Q: What does r2SCAN give for a Ga atom (bonded to 5 O; 3.43 Å from the defect) at an O vacancy holding two H (charge 0; as two H on metals; the missing O was bonded to 2 In, 1 Ga and 1 Zn; nearest metals Ga at 2.1 Å, In at 2.2 Å, Zn at 2.3 Å, In at 2.5 Å and Zn at 3.2 Å) in amorphous InGaZnO4 (remark: not checked against measurements; a learned potential made the glass; with the core hole its sign may differ)?
A: The initial-state Ga 1s binding-energy shift (relative to its element's mean in the defect-free film) is 0.60 eV and the initial-state Ga 1s binding-energy shift (relative to the same atom without the defect) is 0.00 eV.